Calculated properties

We ran PBE+D3(BJ) on beta-AuSe (C2/m) (started as C2/m (form 1)) and found that its shortest distance from Au to another atom is 2.480 Å.
We ran DFT-PBEsol on PtAu (Pm, monoclinic) and found that its shortest distance from Au to another atom is 2.787 Å.